We ran ωB97M-V/SMD//B3LYP-D4 on F⁻-induced Si–N bond scission in Si(OH)₂F-NHSiH₃ (a cluster representing silicon nitride) in water (3 extra explicit H2O, [etchant] = 1 M, associative pathway) (remark: this method missed its lab check; ωB97M-V's Si-N barriers are far below those from measured etch rates) and found that its gas-phase electronic component of the free-energy barrier at 25 °C is 98.3 kJ/mol, its solvation part of ΔG_act (continuum model, T = 25 °C) is -33.4 kJ/mol, its zero-point energy contribution to the Gibbs free energy of activation at 25 °C is -9.5 kJ/mol, its thermal enthalpy component of the free energy barrier at 25 °C is -3.9 kJ/mol and its -TΔS term in the Gibbs free energy barrier at 25 °C is 7.9 kJ/mol.

When Ir(CO)₂ on the mixed aluminum/iridium-terminated IrAl (110) surface is calculated with r2SCAN+rVV10//rev-vdW-DF2 (remark: the same calculation in rev-vdW-DF2 missed its lab check), the formation energy relative to Ir(s), CH₄(g), H₂O(g) and H₂(g) is 2.99 eV.